Computed values

Within HSE06@PBE, a neutral nitrogen vacancy (next to 2 Ge and 1 Si) in monoclinic GeSiN$_2$O in Cm, No. 8 (30-atom supercell) is found to have a calculated largest energy gap near the Fermi level of 1.931 eV, a calculated E$_{gap}$ (HOMO-LUMO) of 1.108 eV, a net spin magnetisation per cell of 1 μB and a largest atomic spin magnetic moment of 0.119 μB.